Simulation summary

* the reaction Ta(NH2)Cl4* → TaCl4* + NH2* on N-terminated ε-TaN(10-11): r2SCAN+rVV10//rev-vdW-DF2 (remark: the same calculation in rev-vdW-DF2 missed its lab check; a bond is so stretched that an adsorbate may be little more than its pieces) forward barrier E_a,fwd, referenced to the adsorbed reactant 0.32 eV
* amorphous InGaZnO_x (In/Ga/Zn molar ratio 2/1/3), O atom (bonded to 1 In, 2 Ga and 1 Zn; 2.85 Å from the defect) at an O vacancy holding one H (charge -1; as H on metal; the missing O was bonded to 2 In and 1 Zn; nearest metals Zn at 1.8 Å, In at 2.1 Å, In at 2.3 Å, In at 3.3 Å and In at 3.4 Å): HSE06 on r2SCAN geometries (remark: such values missed their lab check; a learned potential made the glass; metals trap two of the electrons, and in HSE06 such forms are almost never as stable as charge +1; includes a lasting rearrangement of the glass) C_Q (e²qQ/h) of ¹⁷O 4.00 MHz